RPBE on rescaled r2SCAN geometries predicts that chlorine trapped by the scandium vacancy in ScAl3 (Pm-3m, cubic) (Cl coordinated by 12 Al) (remark: not checked against measurements) has a binding energy of interstitial Cl to the vacancy (positive if they attract, without zero-point energy) of 2.57 eV and a binding energy of interstitial Cl to the vacancy (positive if they attract, with zero-point energy from r2SCAN) of 2.58 eV.

PBEsol on rescaled r2SCAN geometries gives Cl trapped at a vacancy of Al in AuAl2 (Fm-3m) (Cl next to 4 Au and 6 Al) (remark: not checked against measurements) a binding energy of interstitial Cl to the vacancy (positive if they attract, without zero-point energy) of 2.37 eV and a binding energy of interstitial Cl to the vacancy (positive if they attract, with zero-point energy from r2SCAN) of 2.37 eV.

PBEsol on rescaled r2SCAN geometries predicts that chlorine trapped by the aluminum vacancy in Al2Cu (I4/mcm, tetragonal) (Cl coordinated by 4 Al and 2 Cu) (remark: not checked against measurements) has a binding energy of interstitial Cl to the vacancy (positive if they attract, without zero-point energy) of 1.60 eV and a binding energy of interstitial Cl to the vacancy (positive if they attract, with zero-point energy from r2SCAN) of 1.61 eV.

RPBE on rescaled r2SCAN geometries predicts that chlorine trapped by the nickel vacancy in AlNi3 (Pm-3m, cubic) (Cl coordinated by 4 Ni and 4 Al) (remark: not checked against measurements; run without spin, though r2SCAN would give the crystal moments; the small cell strains the interstitial, raising its energy) has a binding energy of interstitial Cl to the vacancy (positive if they attract, without zero-point energy) of 3.29 eV and a binding energy of interstitial Cl to the vacancy (positive if they attract, with zero-point energy from r2SCAN) of 3.31 eV.

PBEsol on rescaled r2SCAN geometries gives Cl trapped at a vacancy of Al in OsAl (Pm-3m) (Cl next to 4 Al and 3 Os, one Os atom moved from its own site to a site of Al) (remark: not checked against measurements; the lone vacancy reconstructs, with one Os atom moved from its own site to a site of Al) a binding energy of interstitial Cl to the vacancy (positive if they attract, without zero-point energy) of 4.50 eV and a binding energy of interstitial Cl to the vacancy (positive if they attract, with zero-point energy from r2SCAN) of 4.53 eV.

PBEsol on rescaled r2SCAN geometries gives Cl trapped at a vacancy of N in TiN (Fm-3m) (Cl next to 6 Ti and 12 N) (remark: not checked against measurements; the small cell strains the interstitial, raising its energy) a binding energy of interstitial Cl to the vacancy (positive if they attract, without zero-point energy) of 6.71 eV and a binding energy of interstitial Cl to the vacancy (positive if they attract, with zero-point energy from r2SCAN) of 6.71 eV.

r2SCAN+rVV10 on rescaled r2SCAN geometries predicts that chlorine trapped by the aluminum vacancy in AlNi (Pm-3m, cubic) (Cl coordinated by 8 Ni and 5 Al) (remark: not checked against measurements; the small cell strains the interstitial, raising its energy; the lone vacancy reconstructs, with one Ni atom moved from its own site to a site of Al) has a binding energy of interstitial Cl to the vacancy (positive if they attract, without zero-point energy) of 4.04 eV and a binding energy of interstitial Cl to the vacancy (positive if they attract, with zero-point energy from r2SCAN) of 4.08 eV.